## Hf3Pt2FeAl3 (P-62m)
r2SCAN meta-GGA results
spin polarisation near the Fermi level: -21.58 %
largest spin moment on one atom: 1.562 μB